Computed values

crystal & symmetry & case & functional & remark & result \\
\hline
Li3Sc2NpSe6 & C2/m & - & r²SCAN & - & sizes of spin moments (with spin-orbit coupling, Np) 3.52 μB \\
double perovskite ReBa2NaO6 & - & - & r²SCAN & - & bulk modulus 94 GPa \\
triclinic C22H38O6 & P1 & - & r²SCAN+rVV10 & - & hole mass (at 4° from a) 3.0 m_e; hole mass (at 4° from the normal to the ac plane) 13 m_e \\
monoclinic Al2Au8Mg & C2/m & - & r²SCAN & - & formation energy -0.32 eV per atom \\
orthorhombic Sc2CO & Pmmn & - & r²SCAN & - & interband ε2 (3 eV) 6.3; interband ε2 (5 eV) 7.0 \\
orthorhombic Rh2Sc3Si3 & Cmcm & - & r²SCAN & metallic, and in good metals electrons carry most of the heat & bulk over shear modulus 1.76; longitudinal sound speed 6.77 km/s; transverse sound speed 3.85 km/s; mean sound speed 4.27 km/s; Debye temperature 498 K; minimum lattice thermal conductivity 1.2 W/(m K) \\
monoclinic MnCe2Li3S6 & C2/m & - & r²SCAN & - & mean Bader basin volume (Li) 3.9 Å³; mean Bader basin volume (Ce) 18.6 Å³; mean Bader basin volume (Mn) 12.1 Å³; mean Bader basin volume (S) 30.6 Å³ \\
Fe(H2PO4)3 & R-3c & - & r²SCAN+U & - & elastic constant (C11) 63.7 GPa; elastic constant (C12) 22.4 GPa; elastic constant (C13) 33.6 GPa; elastic constant (C33) 53.6 GPa; elastic constant (C44) 26.6 GPa; elastic constant (C14) -13.5 GPa \\
Y3ScIr4 & P4/mmm & - & r²SCAN & - & volume 19.1 Å³ per atom \\
tetragonal UPaO4 & I41/amd & - & HSE06 & - & computed band gap 0.49 eV \\
Eu2IrH5 & I4mm & - & r²SCAN & - & computed band gap 0.15 eV \\
cubic RhSi64 & P-43m & - & r²SCAN & - & volume 19.9 Å³ per atom \\
cubic Pt4MgLa & F-43m & - & r²SCAN & - & interband ε2 (0.5 eV) 24; interband ε2 (0.75 eV) 33; interband ε2 (1 eV) 59; interband ε2 (1.25 eV) 39; interband ε2 (1.5 eV) 22; interband ε2 (2 eV) 20 \\
monoclinic Sc4GeTe2Se & P2/m & - & r²SCAN & - & field gradient Vzz (Ge) 0.81 ×10²¹ V/m²; field gradient's asymmetry (Ge) 0.44; quadrupole coupling size (Ge) 3.86 MHz; highest NQR line (Ge) 0.633 MHz; field gradient Vzz (Se) 1.19 ×10²¹ V/m²; field gradient's asymmetry (Se) 0.91 \\
tetragonal Ni3CuSe4 & P-4m2 & - & r²SCAN & - & formation energy -0.23 eV per atom \\
4Hc-TaSe2 & - & - & r²SCAN+rVV10 & - & nearest neighbours (Ta–Se) 2.60 Å \\
monoclinic Ni2CoLa2 & C2/m & - & r²SCAN & - & volume 21.0 Å³ per atom \\
TmNiO3 & P21/c & - & r²SCAN+U & - & elastic constant (C44) 118 GPa; elastic constant (C55) 82.4 GPa; elastic constant (C66) 107 GPa; elastic constant (C15) -0.7 GPa; elastic constant (C25) -4.4 GPa; elastic constant (C35) 7.9 GPa \\
orthorhombic Pt5Sb2 & Cmcm & - & r²SCAN & - & colour CIELAB (L*) 80; colour CIELAB (a*) 1; colour CIELAB (b*) 3; colour CIELAB (C*) 3 \\
rhombohedral CuK4CsSb2 & R-3m & - & r²SCAN+rVV10 & - & distance to the next valence band 0.00 eV \\
monoclinic WTa2Sc3C6 & C2/m & - & r²SCAN & - & interband ε2 (3 eV) 9.8; interband ε2 (5 eV) 10 \\
orthorhombic ScLiGeO4 & Pnma & - & r²SCAN & - & electrons per atom (filled shells, Sc 3d) 1.1; band centre from the valence band top (filled shells, Sc 3d) -2.44 eV; electrons per atom (filled shells, Ge 4s) 0.5; band centre from the valence band top (filled shells, Ge 4s) -6.36 eV; electrons per atom (filled shells, Ge 4p) 1.0; band centre from the valence band top (filled shells, Ge 4p) -3.61 eV \\
monoclinic AlGaIn2Te4 & C2 & - & r²SCAN+rVV10 & elastically unstable & elastic constant (C46) -1.3 GPa \\
trigonal RhScSb2 & P-3m1 & Mössbauer signal from 121Sb nuclei & r²SCAN & - & isomer shift against InSb (Sb) 1.07 mm/s; quadrupole coupling (Sb) -3.06 mm/s; field gradient Vzz (Sb) 6.97 ×10²¹ V/m²; field gradient's asymmetry (Sb) 0.00 \\